First-principles data

Sb(SH)S (Pnma, #62) (compare: mixture) was studied in RPBE against the same mixture relaxed again, where its energy above the competing-phase mixture (RPBE) equals -4 meV/atom. Zr2Ge (I4/mcm, #140) (compare: mixture) was studied in RPBE against the same mixture relaxed again, where its energy above the competing-phase mixture (RPBE) equals -18 meV/atom. Within RPBE against the same mixture relaxed again, CaAg2Ge2 (I4/mmm, #139) (compare: mixture) is found to have an energy above the competing-phase mixture (RPBE) of -6 meV/atom.